First-principles data

At the r2SCAN+rVV10 level, monoclinic KBeCl₃ (C2/m, No. 12) shows a bulk modulus of 19 GPa. At the DFT (r2SCAN) level, La2NiAs2 (P63/mmc) shows a bulk modulus of 88 GPa.